Within ωB97X-D3(BJ), gaseous ReO3H⁻ (doublet, anion of: hydridotrioxorhenium) is found to have a Hirshfeld atomic charge of Re of 0.46 e, a least positive Hirshfeld partial charge among the oxygen atoms of -0.48 e, a max. Hirshfeld charge on one O atom of -0.45 e, a Hirshfeld atomic charge of H of -0.09 e, a Hirshfeld ρs(Re) of 0.58 and a lowest Hirshfeld spin population on a single O atom of 0.04.